First-principles data

We ran r2SCAN on the H atom at the [1$\bar{1}$00]-axis symmetric tilt grain boundary on the (11$\bar{2}$2) plane of hcp Ru (one solute atom per 0.95 nm²) (remark: not checked against measurements; the host has moments that may be an artifact) and found that its free-surface segregation energy from an interstitial site in bulk Ru (negative if bound) (solute at its most stable site on either fracture surface) is -1.01 eV.